Simulation summary

YGaN2 (P-4m2, No. 115), -3% biaxial strain in the (001) plane by DFT-LDA -> direction-averaged hole mass m_h (harmonic mean) 1.260 m_e
InAl2Sb3 (P3m1, No. 156) by DFT (PBEsol) -> direction-averaged hole mass m_h (harmonic mean) 0.113 m_e
CuAu-ordered GaAlN2, +0.8% biaxial strain in the (001) plane by LAK -> direction-averaged hole mass m_h (harmonic mean) 0.565 m_e, energy difference ΔE with respect to the unstrained lattice 0.819 meV/atom, mean in-plane stress (negative in compression) 1.889 GPa
LuAsO4 (lutetium arsenate) (I41/amd, No. 141), on the lattice of LuVO4 by DFT (PBEsol) (remark: doubtful) -> direction-averaged hole mass m_h (harmonic mean) 3.207 m_e
InAlN2 (R3m, No. 160), +1.6% biaxial strain in the (0001) plane, other dimensions held by DFT (PBEsol) -> direction-averaged hole mass m_h (harmonic mean) 0.307 m_e, energy difference ΔE with respect to the unstrained lattice 7.425 meV/atom, mean in-plane stress (negative in compression) 5.706 GPa
rock-salt LiCl (Fm-3m), +3.6% biaxial strain in the (001) plane, other dimensions held by r2SCAN meta-GGA (remark: doubtful) -> direction-averaged hole mass m_h (harmonic mean) 1.188 m_e
MgCd2Te3 (P3m1) by DFT (PBE) -> direction-averaged hole mass m_h (harmonic mean) 0.230 m_e
wurtzite boron phosphide, +1.6% biaxial strain in the (11-20) plane by SCAN -> direction-averaged hole mass m_h (harmonic mean) 0.355 m_e, energy difference ΔE with respect to the unstrained lattice 7.545 meV/atom, mean in-plane stress (negative in compression) 7.162 GPa
gamma-magnesium orthogermanate, +0.75% biaxial strain in the (001) plane by r2SCAN meta-GGA -> direction-averaged hole mass m_h (harmonic mean) 0.960 m_e
cooperite (platinum(II) sulfide), -0.75% uniaxial strain along [001] by revTPSS (remark: doubtful) -> direction-averaged hole mass m_h (harmonic mean) 0.364 m_e
Ca4S3O (Pm-3m) by DFT (PBE) -> direction-averaged hole mass m_h (harmonic mean) 0.749 m_e
2H-silicon carbide (P63mc, No. 186) by DFT (PBEsol) -> direction-averaged hole mass m_h (harmonic mean) 0.719 m_e [measured: SiC (phase not stated): hole mass = 1 m_e (mean value)]
CdCSe3 (R-3c, No. 167) by mBJ (remark: doubtful) -> direction-averaged hole mass m_h (harmonic mean) 0.913 m_e
antifluorite lithium selenide, +0.8% uniaxial strain along [001] by r2SCAN meta-GGA -> direction-averaged hole mass m_h (harmonic mean) 0.621 m_e, energy difference ΔE with respect to the unstrained lattice 0.213 meV/atom, tension-positive uniaxial stress 0.508 GPa
Na2HgO2 (I4/mmm), -4.5% biaxial strain in the (001) plane, other dimensions held by r2SCAN meta-GGA (remark: doubtful) -> direction-averaged hole mass m_h (harmonic mean) 1.862 m_e
SnSiO4 (I-4, No. 82) by DFT (PBE) (remark: doubtful) -> direction-averaged hole mass m_h (harmonic mean) 5.235 m_e
c-boron arsenide, +3% uniaxial strain along [111] by DFT (PBEsol) -> direction-averaged hole mass m_h (harmonic mean) 0.239 m_e, arithmetic mean of the Voigt and Reuss shear moduli 124.2 GPa, Young's modulus (Voigt–Reuss–Hill average) 280.7 GPa, energy difference ΔE with respect to the unstrained lattice 11.95 meV/atom, tension-positive uniaxial stress 9.290 GPa [measured: unstrained BAs (cubic, F-43m): Young's modulus = 388 GPa (single crystal); unstrained BAs (zincblende, F-43m): shear modulus = 128 GPa (single crystal, averaged)]
YAlN2 (P3m1, No. 156) by DFT-LDA -> direction-averaged hole mass m_h (harmonic mean) 1.716 m_e
B4PN3 (P-43m, No. 215) by DFT (PBEsol) -> direction-averaged hole mass m_h (harmonic mean) 0.415 m_e, arithmetic mean of the Voigt and Reuss shear moduli 266.6 GPa, Young's modulus (Voigt–Reuss–Hill average) 611.5 GPa, highest phonon frequency at q = 0 for the cell used in the calculation 1161 cm^-1, ΔH_mix relative to BP (F-43m) and BN (F-43m) 484.8 meV/atom, polycrystalline Poisson's ratio ν (Hill average) 0.147
BeMoO4 (beryllium molybdate) (F-43m, No. 216) by DFT (PBEsol) (remark: doubtful) -> direction-averaged hole mass m_h (harmonic mean) 2.405 m_e
HgAlGaS4 (I-4) by DFT-LDA -> direction-averaged hole mass m_h (harmonic mean) 0.390 m_e, arithmetic mean of the Voigt and Reuss shear moduli 24.29 GPa, Young's modulus (Voigt–Reuss–Hill average) 61.91 GPa, C11 65.89 GPa, C12 31.40 GPa, C13 38.16 GPa
CdTe (cadmium telluride), +1% biaxial strain in the (001) plane by DFT-LDA -> direction-averaged hole mass m_h (harmonic mean) 0.116 m_e, energy difference ΔE with respect to the unstrained lattice 0.565 meV/atom, mean in-plane stress (negative in compression) 0.422 GPa [measured: unstrained CdTe (F-43m): hole mass = 0.72 m_e]
AlN (aluminum nitride), +3% uniaxial strain along [11-20], other dimensions held by DFT (PBEsol) -> direction-averaged hole mass m_h (harmonic mean) 0.633 m_e, energy difference ΔE with respect to the unstrained lattice 10.55 meV/atom, tension-positive uniaxial stress 10.62 GPa
rock-salt magnesium sulfide (Fm-3m, No. 225) by optB88-vdW -> direction-averaged hole mass m_h (harmonic mean) 0.506 m_e